| Crystal | Space group | Functional | Density [g/cm³] |
|---|---|---|---|
| (NO₂)PF₆ | R3̄ | optB86b-vdW | 2.61 |